Simulation summary

formula & space group & case & functional & result \\
\hline
tetragonal Mn₂CoZn & P4mm & - & HISS & net magnetization 2.3 Bohr magnetons per atom \\
monoclinic GeCu₂O₄ & C2/c & sulfur dopant on an oxygen site (SO), 1 in 16 & PBEsol0 & calculated width of the largest electronic gap close to E_F 3.045 eV; calculated energy separation between the highest filled and lowest empty states 3.045 eV; total spin magnetic moment of the cell 0.000 μB; largest local magnetic moment (spin contribution) 0.756 μB \\